DFT results

Formula	System	Theory	Remark	Mean phonon-defect scattering rate from the force-constant change alone (1 THz) [ns⁻¹]
monoclinic Ga2O3	Nb replacing Ga, octahedral Ga site, charge state +1, 1 unpaired electron, no phonon–free-carrier scattering, 1×10²⁰ cm⁻³	r2SCAN + T-matrix and Boltzmann transport	this method missed its lab check on dopants that give free carriers; the defect's scattering is probably a little low; leaves out scattering by the defect's spin or reorientation; the longest shear waves are probably too slow	0.086